Computed values

Within DFT-HSE06, the (11-20) facet of ScMgS2 (R-3m, No. 166) (7.2 Å thin film) is found to have a DOS near E_F (about ±0.2 eV) of 0.550 states/eV per atom.
AlInTe3 (P21/c, No. 14) was studied in r2SCAN+D4, where its electron effective mass m* equals 0.54 m_0.
Within PBEsol+DMFT, the (101) facet of ZnIr3Fe2 (P4/mmm, No. 123) (10.4 Å thin film) is found to have a maximum PM-phase persistent d-shell moment of 2.504 Bohr magnetons and a largest instantaneous d-shell moment m_inst of 2.769 Bohr magnetons.
Within DFT-r2SCAN, Se substituting for Br in LiBr (P42/mnm) (1 in 16) is found to have a net spin magnetisation per cell of 0.998 Bohr magnetons and a largest atomic spin magnetic moment of 0.511 Bohr magnetons.
Within r2SCAN+D3(BJ), a neutral Sr vacancy in Sr2IrPdO6 (P-1) (30-atom cell) is found to have a DOS near E_F (about ±0.4 eV) of 0.348 states/eV per atom, a DOS spin polarization near E_F of 52.14 %, a net spin magnetisation per cell of 6.988 Bohr magnetons and a largest atomic spin magnetic moment of 0.992 Bohr magnetons.
The (110) facet of AgPdZr (I4mm, No. 107) (7.4 Å thin film) was studied in DFT-r2SCAN, where its calculated E_g equals 0.00 eV.
Pt2WTiSi4 (P4/mmm, No. 123) was studied in r2SCAN+D3(BJ), where its DOS near E_F (about ±0.4 eV) equals 0.441 states/eV per atom.
The Co_Fe (q = 0) defect (6-fold site) in Co2Fe (R3m, No. 160) (24-atom supercell) was studied in PBEsol+DMFT, where its maximum PM-phase persistent d-shell moment equals 2.437 Bohr magnetons and its largest instantaneous d-shell moment m_inst equals 2.727 Bohr magnetons.
Within DFT-PBEsol, the (100) facet of LaBaS2F (P4/nmm, No. 129) (6.3 Å thin film) is found to have a surface energy of 0.79 J/m2.
The Ga_Sn defect in Sn2Pb8S5Se5 (P-1, No. 2) (1 in every 4 substituted) was studied in GAM (remark: doubtful: it includes the strain energy of another functional's geometry), where its energy of substitution equals 0.55 eV.
The (11-20) facet of W2VCN2 (P-6m2, No. 187) (5.7 Å thin film) was studied in DFT-HSE06, where its DOS near E_F (about ±0.2 eV) equals 0.352 states/eV per atom.
The (110) surface of Zr3Ti2Ag (P4/mmm) (10.8 Å film) was studied in WC, where its DOS near E_F (about ±0.2 eV) equals 1.455 states/eV per atom.
Within DFT-r2SCAN, the Ge_i (q = 0) defect in Ge7SSe5Te (Cm, No. 8) (42-atom supercell) is found to have a calculated E_LUMO − E_HOMO of 0.000 eV.
The (010) facet of Mo3WNb2 (Cmmm, No. 65) (13.5 Å thin film) was studied in r2SCAN+SOC (remark: doubtful), where its DOS near E_F (about ±0.2 eV) equals 0.588 states/eV per atom.
The (100) surface of Ni4Cu3Al (I4/mmm) (9.0 Å film) was studied in DFT-r2SCAN, where its WF equals 4.78 eV.
Within r2SCAN+SOC, the (100) facet of Rh2LaP2 (P4/nmm, No. 129) (6.2 Å thin film) is found to have a WF of 3.74 eV.
Within DFT-r2SCAN, Sn3Sb4 (P-43m) is found to have a lattice constant a of 6.263 Å.
The (11-20) facet of CuLa2Si (R3m, No. 160) (8.4 Å thin film) was studied in DFT (LDA), where its DOS near E_F (about ±0.2 eV) equals 0.834 states/eV per atom.
A neutral H interstitial in Ca3La2 (R-3m) (35-atom cell, Ca-rich) was studied in r2SCAN+SOC (remark: doubtful: it includes the strain energy of another functional's geometry), where its formation energy equals -0.83 eV.
Au substituting for Ni in VNi (P4/nmm) (1 in 16) was studied in DFT-HSE06, where its DOS near E_F (about ±0.4 eV) equals 0.594 states/eV per atom.
Within DFT-r2SCAN, the (110) surface of Rb2TiBr4I2 (C2/m) (12.4 Å film) is found to have a CBM depth below vacuum of 4.63 eV.
Pt substituting for Al in Fe3Al (Fm-3m) (1 in 8) was studied in TM, where its DOS near E_F (about ±0.4 eV) equals 0.898 states/eV per atom, its DOS spin polarization near E_F equals -37.37 %, its net spin magnetisation per cell equals 50.74 Bohr magnetons and its largest atomic spin magnetic moment equals 2.375 Bohr magnetons.
Within DFT-r2SCAN, the Va_C (q = 0) defect (next to 3 Hf and 3 Ta) in VTa3Hf2C6 (C2/m, No. 12) (36-atom supercell, referenced to the pure elements) is found to have a formation energy of 1.06 eV.
The Ni_Cu defect in CuRu3Ta2Ti2 (R3m, No. 160) (1 in every 4 substituted) was studied in DFT-PBEsol, where its DOS near E_F (about ±0.4 eV) equals 0.730 states/eV per atom.
Ru substituting for Rh in RhFeNi2O6 (R3) (1 in 4) was studied in r2SCAN+rVV10 (remark: doubtful), where its calculated E_LUMO − E_HOMO equals 0.000 eV.
Within DFT-HSE06, the (010) facet of Ti3Hf2Ge4 (P21/c, No. 14) (10.3 Å thin film) is found to have a WF of 3.36 eV.
Within DFT-PBEsol, A-type yttrium(III) oxide is found to have a lattice constant a of 3.637 Å and a cell length c of 5.785 Å.
HfSnS3Se (Imm2) was studied in DFT (LDA) (remark: doubtful: it includes the strain energy of another functional's geometry), where its formation energy per atom equals -1.03 eV/atom.
Within DFT (LDA), rock-salt GaTe (Fm-3m) (remark: doubtful) is found to have a DOS near E_F (about ±0.4 eV) of 0.469 states/eV per atom.
Fe3Pt2Si2 (C2/m, No. 12) was studied in SevenNet-0 (machine-learned potential), where its Voigt–Reuss–Hill shear modulus equals 40.70 GPa, its polycrystalline Young's modulus (Hill) equals 114.4 GPa, its highest Γ-point phonon frequency of the simulation cell equals 319.4 cm-1, its Poisson's ratio (Voigt–Reuss–Hill average) equals 0.405, its longitudinal sound speed in the polycrystalline material equals 4.745 km s⁻¹ and its transverse elastic wave velocity in the polycrystal equals 1.897 km s⁻¹.
Within BEEF-vdW, ZnYSbO (P4/nmm, No. 129) (remark: doubtful: it includes the strain energy of another functional's geometry) is found to have a formation energy per atom of -1.69 eV/atom.
The Va_Lu (q = 0) defect in Ag4Lu (C2/m, No. 12) (30-atom supercell) was studied in DFT-r2SCAN, where its DOS near E_F (about ±0.4 eV) equals 0.335 states/eV per atom.